Simulation summary

As measured, Sn (Fd-3m) has a C11 of 69 GPa (semiconducting form), a C12 of 29 GPa (diamond) and a C44 of 36.2 GPa (gray tin). As measured, Sn (I41/amd) has a shear modulus of 18 GPa (cast), a Young's modulus of 55 GPa (298 K) and a Poisson's ratio of 0.33 (293 K, annealed). Within PET-OMAD-S (machine-learned potential), α-Sn is found to have a G_Hill of 18.45 GPa, an aggregate Young's modulus Y (VRH) of 48.27 GPa, a c11 of 57.82 GPa, a c12 of 33.87 GPa, a c44 of 24.66 GPa and a Poisson's ratio from the Hill-averaged bulk and shear moduli of 0.308.

Measurements on CdSe (F-43m) find a Young's modulus of 53 GPa (film, on GaSb (211)B substrate, nanoindentation). Measurements on CdSe (P63mc) find a shear modulus of 15.3 GPa. Within PBEsol, zinc blende CdSe is found to have a G_Hill of 15.36 GPa, an aggregate Young's modulus Y (VRH) of 41.92 GPa, a c11 of 63.35 GPa, a c12 of 46.00 GPa and a c44 of 22.50 GPa.

Within MACE-MPA-0 (machine-learned potential), Ti3Co3GeSi2 (P-6) is found to have a G_Hill of 75.17 GPa, an aggregate Young's modulus Y (VRH) of 198.8 GPa, a c11 of 264.7 GPa, a c12 of 121.7 GPa, a c13 of 165.9 GPa and a c33 of 243.9 GPa.

In experiments on SiC (6H, P63mc), the shear modulus is 194 GPa (ceramic, representative of fully dense polycrystal). In experiments on SiC (hexagonal, P63mc), the Young's modulus is 400 GPa. 2H-SiC (P6_3mc) (initial structure: wurtzite) was studied in PET-OMAD-S (machine-learned potential), where its G_Hill equals 186.2 GPa, its aggregate Young's modulus Y (VRH) equals 432.3 GPa, its c11 equals 490.2 GPa, its c12 equals 112.8 GPa, its c13 equals 39.13 GPa and its c33 equals 551.2 GPa.